Calculated properties

* H + He system (two neutral atoms in free space), lowest electronic state found, unrestricted calculation: scalar-relativistic r2SCAN number of excess majority-spin electrons at a distance of 0.25 Å 1, number of excess majority-spin electrons at a distance of 0.3 Å 1, number of excess majority-spin electrons at a distance of 0.35 Å 1, number of excess majority-spin electrons at a distance of 0.4 Å 1, number of excess majority-spin electrons at a distance of 0.45 Å 1, number of excess majority-spin electrons at a distance of 0.5 Å 1
* an isolated pair of neutral Li and N atoms, lowest electronic state found, spin-unrestricted: scalar-relativistic r2SCAN number of excess majority-spin electrons at a distance of 1.2 Å 2, number of excess majority-spin electrons at a distance of 1.3 Å 2, number of excess majority-spin electrons at a distance of 1.4 Å 2, number of excess majority-spin electrons at a distance of 1.5 Å 2
* Ru + Pb system (two neutral atoms in free space), lowest electronic state found, unrestricted calculation: scalar-relativistic Hartree-Fock (remark: unlike r2SCAN's) number of excess majority-spin electrons at a distance of 0.4 Å 2, number of excess majority-spin electrons at a distance of 0.5 Å 2, number of excess majority-spin electrons at a distance of 1.3 Å 2, number of excess majority-spin electrons at a distance of 1.4 Å 2, number of excess majority-spin electrons at a distance of 1.5 Å 2, number of excess majority-spin electrons at a distance of 1.6 Å 4
* Ba + Ta system (two neutral atoms in free space), lowest electronic state found, unrestricted calculation: scalar-relativistic CCSD(T) (remark: unlike r2SCAN's) number of excess majority-spin electrons at a distance of 1.8 Å 1
* V + Hg system (two neutral atoms in free space), lowest electronic state found, unrestricted calculation: scalar-relativistic PBE0 (remark: unlike r2SCAN's) number of excess majority-spin electrons at a distance of 0.6 Å 1
* Cr + Rb system (two neutral atoms in free space), lowest electronic state found, unrestricted calculation: scalar-relativistic r2SCAN number of excess majority-spin electrons at a distance of 0.6 Å 1, number of excess majority-spin electrons at a distance of 0.7 Å 1, number of excess majority-spin electrons at a distance of 0.8 Å 1, number of excess majority-spin electrons at a distance of 0.9 Å 1, number of excess majority-spin electrons at a distance of 1 Å 3, number of excess majority-spin electrons at a distance of 1.1 Å 3
* Ru + Sn system (two neutral atoms in free space), lowest electronic state found, unrestricted calculation: scalar-relativistic MP2 (remark: unlike r2SCAN's) number of excess majority-spin electrons at a distance of 1 Å 0.00, number of excess majority-spin electrons at a distance of 1.1 Å 0.00, number of excess majority-spin electrons at a distance of 1.2 Å 0.00, number of excess majority-spin electrons at a distance of 1.5 Å 2, number of excess majority-spin electrons at a distance of 1.8 Å 0.00
* He + Ru system (two neutral atoms in free space), lowest electronic state found, unrestricted calculation: scalar-relativistic r2SCAN number of excess majority-spin electrons at a distance of 2.4 Å 4, number of excess majority-spin electrons at a distance of 2.6 Å 4, number of excess majority-spin electrons at a distance of 2.8 Å 4, number of excess majority-spin electrons at a distance of 3 Å 4
* K + Sc system (two neutral atoms in free space), lowest electronic state found, unrestricted calculation: scalar-relativistic r2SCAN number of excess majority-spin electrons at a distance of 1.2 Å 2, number of excess majority-spin electrons at a distance of 1.3 Å 2, number of excess majority-spin electrons at a distance of 1.4 Å 2, number of excess majority-spin electrons at a distance of 1.5 Å 2, number of excess majority-spin electrons at a distance of 1.6 Å 2, number of excess majority-spin electrons at a distance of 1.8 Å 2
* an isolated pair of neutral B and F atoms, lowest electronic state found, spin-unrestricted: scalar-relativistic MP2 (remark: unlike r2SCAN's) number of excess majority-spin electrons at a distance of 0.25 Å 0.00, number of excess majority-spin electrons at a distance of 0.4 Å 2
* Zn + Pt system (two neutral atoms in free space), lowest electronic state found, unrestricted calculation: scalar-relativistic r2SCAN number of excess majority-spin electrons at a distance of 0.35 Å 2, number of excess majority-spin electrons at a distance of 0.4 Å 2, number of excess majority-spin electrons at a distance of 0.45 Å 2, number of excess majority-spin electrons at a distance of 0.5 Å 0.00, number of excess majority-spin electrons at a distance of 0.6 Å 0.00, number of excess majority-spin electrons at a distance of 0.7 Å 0.00
* an isolated pair of neutral Sc and Se atoms, lowest electronic state found, spin-unrestricted: scalar-relativistic CCSD(T) (remark: unlike r2SCAN's) number of excess majority-spin electrons at a distance of 1.3 Å 1, number of excess majority-spin electrons at a distance of 1.4 Å 1
* an isolated pair of neutral Zn and Os atoms, lowest electronic state found, spin-unrestricted: scalar-relativistic Hartree-Fock (remark: unlike r2SCAN's) number of excess majority-spin electrons at a distance of 1.5 Å 4, number of excess majority-spin electrons at a distance of 1.6 Å 4
* F + Ti system (two neutral atoms in free space), lowest electronic state found, unrestricted calculation: scalar-relativistic Hartree-Fock (remark: unlike r2SCAN's) number of excess majority-spin electrons at a distance of 1 Å 1, number of excess majority-spin electrons at a distance of 1.4 Å 1
* Zr + Hg system (two neutral atoms in free space), lowest electronic state found, unrestricted calculation: scalar-relativistic CCSD(T) (remark: unlike r2SCAN's) number of excess majority-spin electrons at a distance of 1 Å 2, number of excess majority-spin electrons at a distance of 2.6 Å 2, number of excess majority-spin electrons at a distance of 2.8 Å 2
* Ti + Ru system (two neutral atoms in free space), lowest electronic state found, unrestricted calculation: scalar-relativistic LDA (remark: unlike r2SCAN's) number of excess majority-spin electrons at a distance of 0.3 Å 0.00, number of excess majority-spin electrons at a distance of 0.35 Å 0.00, number of excess majority-spin electrons at a distance of 0.45 Å 2, number of excess majority-spin electrons at a distance of 0.5 Å 2
* an isolated pair of neutral Ar and Fe atoms, lowest electronic state found, spin-unrestricted: scalar-relativistic r2SCAN number of excess majority-spin electrons at a distance of 1.1 Å 2, number of excess majority-spin electrons at a distance of 1.2 Å 2, number of excess majority-spin electrons at a distance of 1.3 Å 2, number of excess majority-spin electrons at a distance of 1.4 Å 2, number of excess majority-spin electrons at a distance of 1.5 Å 2, number of excess majority-spin electrons at a distance of 1.8 Å 4
* Cd + Re system (two neutral atoms in free space), lowest electronic state found, unrestricted calculation: scalar-relativistic r2SCAN number of excess majority-spin electrons at a distance of 0.45 Å 1, number of excess majority-spin electrons at a distance of 0.5 Å 1, number of excess majority-spin electrons at a distance of 0.7 Å 3, number of excess majority-spin electrons at a distance of 0.8 Å 3, number of excess majority-spin electrons at a distance of 0.9 Å 3, number of excess majority-spin electrons at a distance of 1 Å 3
* Al + K system (two neutral atoms in free space), lowest electronic state found, unrestricted calculation: scalar-relativistic PBE0 (remark: unlike r2SCAN's) number of excess majority-spin electrons at a distance of 0.15 Å 0.00, number of excess majority-spin electrons at a distance of 0.5 Å 2, number of excess majority-spin electrons at a distance of 0.6 Å 2, number of excess majority-spin electrons at a distance of 0.7 Å 2, number of excess majority-spin electrons at a distance of 0.8 Å 2
* Si + Mo system (two neutral atoms in free space), lowest electronic state found, unrestricted calculation: scalar-relativistic r2SCAN number of excess majority-spin electrons at a distance of 0.2 Å 2, number of excess majority-spin electrons at a distance of 0.25 Å 2, number of excess majority-spin electrons at a distance of 0.3 Å 2, number of excess majority-spin electrons at a distance of 0.35 Å 2, number of excess majority-spin electrons at a distance of 0.4 Å 0.00, number of excess majority-spin electrons at a distance of 0.45 Å 0.00
* isolated neutral Ru–Ru atom pair, lowest electronic state found, unrestricted calculation: scalar-relativistic r2SCAN number of excess majority-spin electrons at a distance of 0.8 Å 4, number of excess majority-spin electrons at a distance of 0.9 Å 4, number of excess majority-spin electrons at a distance of 1 Å 4, number of excess majority-spin electrons at a distance of 1.1 Å 2, number of excess majority-spin electrons at a distance of 1.2 Å 2, number of excess majority-spin electrons at a distance of 1.3 Å 0.00
* Ar + Bi system (two neutral atoms in free space), lowest electronic state found, unrestricted calculation: scalar-relativistic r2SCAN number of excess majority-spin electrons at a distance of 0.3 Å 1, number of excess majority-spin electrons at a distance of 0.35 Å 1, number of excess majority-spin electrons at a distance of 0.4 Å 1, number of excess majority-spin electrons at a distance of 0.45 Å 1, number of excess majority-spin electrons at a distance of 0.5 Å 3, number of excess majority-spin electrons at a distance of 0.6 Å 3
* an isolated pair of neutral Be and Sb atoms, lowest electronic state found, spin-unrestricted: scalar-relativistic r2SCAN number of excess majority-spin electrons at a distance of 0.125 Å 1, number of excess majority-spin electrons at a distance of 0.15 Å 1, number of excess majority-spin electrons at a distance of 0.2 Å 1, number of excess majority-spin electrons at a distance of 0.25 Å 1, number of excess majority-spin electrons at a distance of 0.3 Å 1, number of excess majority-spin electrons at a distance of 0.35 Å 1
* Pd + Re system (two neutral atoms in free space), lowest electronic state found, unrestricted calculation: scalar-relativistic Hartree-Fock (remark: unlike r2SCAN's) number of excess majority-spin electrons at a distance of 0.4 Å 3, number of excess majority-spin electrons at a distance of 0.8 Å 5, number of excess majority-spin electrons at a distance of 0.9 Å 5, number of excess majority-spin electrons at a distance of 1 Å 5, number of excess majority-spin electrons at a distance of 1.6 Å 5